According to LDA, Sb3N5 (Imm2) (remark: doubtful: it relaxed to a cell whose proportions differ from the given one's by over 8%) has an electronic density of states near the Fermi level (within about 0.2 eV) of 0.165 states/eV per atom. According to GGA-PBE, Ni₃PtGe₂Si₂ (Pm) ((001) in-plane biaxial strain of -1%) has an electronic density of states near the Fermi level (within about 0.2 eV) of 0.349 states/eV per atom, an energy relative to the unstrained structure of 1.841 meV/atom and an average in-plane stress (σ_xx + σ_yy)/2 (tensile > 0) of -2.119 GPa. According to GGA-PBEsol, the zirconium titanium niobium nitride ZrTiNbN₃ (P3m1) has an electronic density of states near the Fermi level (within about 0.2 eV) of 0.395 states/eV per atom. According to LDA, rutile vanadium dioxide (P4₂/mnm) (10 GPa) has an electronic density of states near the Fermi level (within about 0.2 eV) of 0.735 states/eV per atom. According to LDA, TiWS₃Se (P3m1) (lattice fixed to that of WZrS₃Se) has an electronic density of states near the Fermi level (within about 0.2 eV) of 0.351 states/eV per atom. According to RPBE, antifluorite potassium hexabromoosmate (under uniaxial strain of +2% in the [001] direction, other dimensions fixed) has an electronic density of states near the Fermi level (within about 0.2 eV) of 0.546 states/eV per atom, a spin polarization ratio near the Fermi energy of -99.21 % and a largest on-site spin moment of 1.321 Bohr magnetons. According to AM05, B2 AuCd has an electronic density of states near the Fermi level (within about 0.2 eV) of 0.229 states/eV per atom and an average Fermi velocity of 16.36 10⁵ m/s. According to LAK, the bismuth iron aluminum oxide Bi₂FeAlO₆ (P4/mmm) has an electronic density of states near the Fermi level (within about 0.2 eV) of 0.076 states/eV per atom, a spin polarization ratio near the Fermi energy of -11.56 % and a largest on-site spin moment of 4.069 Bohr magnetons.